Calculated properties

Task: estimate the PBEsol+D3(BJ) result for CuAl2SbSe2 (I-4m2) (remark: doubtful: it includes the strain energy of another functional's geometry).
Answer: formation energy -0.29 eV/atom

Task: estimate the LDA result for Cu2HgSiSTe3 (Cm) (remark: doubtful: it includes the strain energy of another functional's geometry).
Answer: formation energy -0.13 eV/atom

Q: What does HSE06 give for In2Al2PSb3 (R3m)?
A: The formation energy is -0.28 eV/atom.

Task: estimate the HSE06 result for In4BSb5 (R3m).
Answer: formation energy 0.08 eV/atom

Task: estimate the r2SCAN result for In4AlSb5 (I-4m2).
Answer: formation energy -0.24 eV/atom

Q: What does r2SCAN+rVV10 give for ZnCd2O3 (Cmc2_1)?
A: The formation energy is -1.35 eV/atom.

Q: What does rev-vdW-DF2 give for TiNbSe4 (P-3m1)?
A: The formation energy is -1.02 eV/atom.

Task: estimate the GAM result for TaVC (P31m).
Answer: formation energy -0.15 eV/atom

Task: estimate the PBEsol result for Rb3VSe4 (I-43m).
Answer: formation energy -0.99 eV/atom

Q: What does HSE06 give for LaIrAsO (P4/nmm) (remark: doubtful: it includes the strain energy of another functional's geometry)?
A: The formation energy is -2.01 eV/atom.

Q: What does rMS-RPBEl give for NbPd2 (I4/mmm)?
A: The formation energy is -0.43 eV/atom.

Task: estimate the vdW-DF-cx result for Nb6CN5 (P-6m2) (remark: doubtful: it includes the strain energy of another functional's geometry).
Answer: formation energy -1.38 eV/atom

Task: estimate the BEEF-vdW result for Ag2CuSn (Pmmm).
Answer: formation energy 0.07 eV/atom

Q: What does WC give for YAgF4 (P4/mmm)?
A: The formation energy is -3.12 eV/atom.

Q: What does r2SCAN give for InGa5AlAs7 (R3m)?
A: The formation energy is -0.46 eV/atom.

Q: What does PBEsol give for SrHfPd2 (P4/mmm)?
A: The formation energy is -0.61 eV/atom.